First-principles data

At the BEEF-vdW on rescaled rev-vdW-DF2 geometries level, Ru in place of one Si atom 3.4 Å below the Si/Ti-terminated TiSi(210) surface (axes b < c < a) (remark: the same calculation in rev-vdW-DF2 missed its lab check on pure metals) shows a substitution energy (Ru taken from solid Ru, Si returned to solid Si) of 1.45 eV and a segregation energy (from the like site 5.0 Å deep, negative if this site is favored) of -0.11 eV.

According to HSE, Al on the As site in zinc blende AlAs (total magnetization (μB): 2 for q = 0, 1 for q = -1) (remark: such energies were too low in their lab check) has a vertical emission energy if radiative (electron capture at charge 0) of 0.64 eV, a vertical photoionization energy (electron release from charge -1) of 1.24 eV, a vertical emission energy if radiative (hole capture at charge -1) of 0.84 eV and a vertical photoionization energy (hole release from charge 0) of 1.44 eV.